Computed values

| Crystal | Symmetry | System | Functional | Result |
|---|---|---|---|---|
| AsP3 | R3m | - | MS-PBEl | D(E) averaged from about 0.2 eV below to about 0.2 eV above EF 0.161 states/eV per atom; avg. Fermi velocity vF 6.481 10⁵ m/s |
| GaFeMn6N2 | Fm-3m | - | rMS-RPBEl | D(E) averaged from about 0.2 eV below to about 0.2 eV above EF 0.819 states/eV per atom; spin polarization near EF -19.23 %; largest local spin magnetic moment μ_spin 3.172 μ_B |
| CaCoNi2Ga4 | R-3m | - | r2SCAN | D(E) averaged from about 0.2 eV below to about 0.2 eV above EF 0.507 states/eV per atom |
| AlLiAg2Sc4 | R-3m | - | WC | D(E) averaged from about 0.2 eV below to about 0.2 eV above EF 1.096 states/eV per atom |
| NiAs-type BeTe | - | - | LDA | D(E) averaged from about 0.2 eV below to about 0.2 eV above EF 0.163 states/eV per atom; avg. Fermi velocity vF 5.339 10⁵ m/s |
| Zr8Rh | I4/mmm | on the lattice of Nb8Rh | r2SCAN+D3(BJ) | D(E) averaged from about 0.2 eV below to about 0.2 eV above EF 1.109 states/eV per atom |
| Ga5Co2Sr | Immm | - | TASK | D(E) averaged from about 0.2 eV below to about 0.2 eV above EF 0.522 states/eV per atom |
| Mo2V3 | R-3m | - | PBEsol | D(E) averaged from about 0.2 eV below to about 0.2 eV above EF 0.863 states/eV per atom |